transition-state theory on rev-vdW-DF2//r²SCAN+rVV10 gives the reaction SiH3* → SiH2* + H* (decomposition of an adsorbed fragment; the group's H moves to a surface Ge atom that is bonded to its site, and its Si atom bonds to a surface Ge atom that is bonded to its site) at neighbouring atoms of two dimers in one row (Ge-SiH3 and Ge-H) on otherwise clean Ge(001)-(2×1) surface (surface supercell of 2.56 nm²) (remark: r2SCAN+rVV10 missed its lab check on barriers; a state with two lone dangling bonds may have a lower, spin-polarized form) a log k (base 10, s⁻¹), 300 °C of 6.8, a log k (base 10, s⁻¹), 400 °C of 7.5 and a log k (base 10, s⁻¹), 500 °C of 8.1.